DFT results

When a surface Co atom (bonded to 7 Si, and to Si of the adsorbate; 0.4 Å below the adsorbate-free surface's top heavy atom) beside reacted SiHCl3 (split into Cl2Si (on Co and Si), H (on Si) and Cl (on Co and Si)) on CoSi2(111) (bare, Si-Co-Si termination) (θ = 0.91 nm⁻²) is calculated with r²SCAN+rVV10 (remark: other products may be lower), the shortest bond length Co-Si is 2.22 Å, the longest bond length Co-Si is 2.45 Å and the bond length Co-Si (to the adsorbate) is 2.17 Å.